the reaction cyclo[C(C(CH)(CH2))CCHC(CH3)CHCH]* + O* → cyclo[C(C(CH)(CH2))CCHC(CH2)CHCH]* + OH* on Ru(10-15) by rev-vdW-DF2 => C-H bond length in the transition state (breaking bond) 1.46 Å, H···O distance in the TS geometry (bond making) 1.30 Å, magnitude of the imaginary frequency at the transition state in the rigid-slab approximation 1517 cm⁻¹, net charge on the adsorbate at the saddle point (Bader partitioning) -1.89 e, ZPVE correction to the forward barrier height -0.17 eV